Calculated properties

Formula & Space group & Functional & Bulk modulus B [GPa] & measured \\
\hline
manganese(IV) oxide & No. 227 & r2SCAN & 116 & MnO2 (phase not stated): bulk modulus 340 GPa (polycrystal, adiabatic, Birch-Murnaghan fit, initial density 4.31 g/cm3, shock-wave Hugoniot) \\
Y3GeN & Cmcm & r2SCAN & 94 & - \\
OsTcV$_{2}$ & No. 225 & r2SCAN & 284 & - \\
Al$_{5}$Co & No. 140 & r2SCAN & 110 & - \\
BaCu10P4 & C2/m & PBEsol & 118 & - \\
Fe3Ga2Ge4 & Cmcm & r2SCAN & 109 & - \\
AsTeZr & No. 71 & r²SCAN+rVV10 & 71 & - \\
SrMg5Ge2 & Immm & r2SCAN & 46 & - \\
Nb$_{2}$STe$_{2}$ & No. 11 & r²SCAN+rVV10 & 71 & - \\
Al$_{3}$Hf$_{2}$V & No. 166 & r2SCAN & 128 & - \\
Mg$_{4}$Se$_{5}$Zn & No. 36 & r2SCAN & 52 & - \\
Hf3ZrN2 & Pm & r2SCAN & 194 & - \\
Pt$_{7}$Rh$_{2}$ & No. 162 & r2SCAN & 253 & - \\
rock-salt CaTe & Fm-3m & r²SCAN+rVV10 & 42 & bulk modulus 42 GPa (NaCl type, mean cation polyhedral modulus, equals crystal's by symmetry) \\
O$_{13}$Te$_{5}$Tm$_{2}$ & No. 2 & r²SCAN+rVV10 & 51 & - \\
AlCuSTe & No. 9 & r²SCAN+rVV10 & 72 & - \\